- ScNbGe (space group I4/mmm), (001) surface, 7.4 Å film: PET-MAD-S 1.6 (machine-learned potential) surface energy σ 1.08 J m-2
- Fe8Co7Ni (space group I4/mmm), neutral Ni-on-Co antisite (site 3 of 4), 32-atom cell: GGA-PBEsol near-Fermi-level density of states (DOS, window half-width ≈ 0.4 eV) 0.958 states/eV per atom, spin polarization P close to the Fermi level -66.45 %, total spin magnetic moment of the cell 67.94 μ_B, highest spin moment of any atom 2.744 μ_B
- wurtz-stannite MgCu₂SiSe₄, Au on the Si site, substituted fraction x = 1/4: r2SCAN meta-GGA ΔE_sub 2.53 eV
- SrAu₂Sn₂ (space group P2₁/m): HSE06 hybrid DFT computed band-gap energy 0.00 eV
- Ta7Mo (space group Cmmm), Hf substituting for Ta (next to 8 Ta), 14.3% Hf: PBEsol+DMFT maximum PM-phase persistent d-shell moment 0.081 μ_B, max. d-shell μ_inst 1.713 μ_B
- TiSi₂ (space group C2/c), Ta on the Ti site, substituted fraction x = 1/10: MS-PBEl near-Fermi-level density of states (DOS, window half-width ≈ 0.4 eV) 0.291 states/eV per atom
- Sb2Te3 (space group P-3m1), sheet, 1 layer: SCAN+rVV10 cleavage energy Ecl 0.28 J m-2
- Ta₅Nb₆Pd(001) surface (space group Immm), slab thickness = 20.6 Å: r2SCAN meta-GGA vacuum work function 4.60 eV
- TmNiSb (space group F-43m): HSE06 hybrid DFT total magnetic moment per atom 0.65 Bohr magnetons per atom
- ordered Mg₀.₈₇₅Zn₀.₁₂₅Se₀.₁₂₅Te₀.₈₇₅ (space group Pmm2): GGA-PBEsol hole effective mass (harmonic mean over directions) 0.415 mₑ, G_VRH 13.07 GPa, VRH-averaged elastic modulus E 35.23 GPa, maximum phonon frequency at Γ (simulation cell) 290.1 cm⁻¹, formation energy referenced to the Pmm2 phases of Mg₈SeTe₇ and Zn₈SeTe₇ 6.644 meV atom⁻¹, isotropic Poisson ratio (VRH) 0.348
- TlAsS₂ (space group P1̄), two-dimensional (2D) nanosheet, 2L: HSE12 CBM depth below vacuum 3.25 eV
- NbAu₂ (space group Cmcm), Li on the Au site, substituted fraction x = 1/24: r2SCAN meta-GGA ΔE_sub 0.19 eV